Computed values

transition-state theory on optB88-vdW//r2SCAN+rVV10 gives MoOCl4 adsorbed on α-cristobalite SiO2(101) with 4.9 Q³ silanols per nm² (1.63 nm² supercell, gas pressure 10 Pa) (remark: not checked against measurements) a log10 of the equilibrium fractional coverage by the intact molecule, ignoring reactions (250 °C) of -4.8.
transition-state theory on r2SCAN+rVV10 predicts that iodoethane adsorbed on amorphous Si3N4 with surface densities of 4.3 NH2 and 4.3 NH per nm² (1.16 nm² supercell, gas pressure 10 Pa) (remark: not checked against measurements; one patch of a glass that a learned potential made; the slab has a lower form) has a log10 of the equilibrium fractional coverage by the intact molecule, ignoring reactions (250 °C) of -7.4.